Computed values

trigonal ordered In0.25Al0.75N(11-20) [P3m1, trigonal] (8.0 Å thick film) was studied in HSE06@PBE, where its calculated energy band gap equals 2.52 eV. When Al (Fm-3m) is measured, the mean surface energy is 1.14 J/m² (at 23-32% of melting temperature, possibly oxidized surface, void annealing). Within CHGNet 0.3.0 (machine-learned potential), dhcp Al(0001) [P6_3/mmc, hexagonal] (6.9 Å thick film) is found to have an E_surf of 0.38 J/m2.